compound & case & method & remark & thermodynamically stable charge state with E_F at the valence band maximum of amorphous ZrO2 [e] & equilibrium charge state at E_F = E_C in a-ZrO2 [e] \\
\hline
O vacancy near the amorphous ZrO2/amorphous Al2O3 interface & a-Al2O3 side, 4.2 Å from interface 2, site with 3 Al nearest neighbors & TASK & one site in one model; shallow levels aren't counted; includes a wider rearrangement of the stack; a lower structure may be missing & 2 & 0.00 \\